hydrogen interstitial defect in amorphous In-Ga-Zn oxide of metal composition In:Ga:Zn = 1:3:6, 154-atom sample no. 1 | HSE06 (relaxed in HSE06) + transition-state theory with r2SCAN prefactors (remark: a learned potential made the glass; the activation energy is too high, to judge by measurements) | lg(D$_0$ / cm² s⁻¹), charge state +1, Arrhenius fit over 100–400 °C -1.6
fluorinated ($\bar{1}$11) surface of monoclinic HfO$_2$ with 18.3 F atoms per nm², reaction Hf(CF3COO)2* + F* + CF3COOH(g) → Hf(CF3COO)3* + HF(g) at a top Hf atom (originally bonded to 6 F; already out on the surface, 6.3 Å from its lattice site), in a rebuilt form of the surface, 1.31 nm² cell | HSE06-D3(BJ)//r2SCAN+rVV10 (remark: not checked against measurements; includes a rearrangement of the surface; the surface has many rebuilt forms, and lower ones may exist; the surface is metastable, as it has a lower form) | reaction energy of ligand uptake -0.25 eV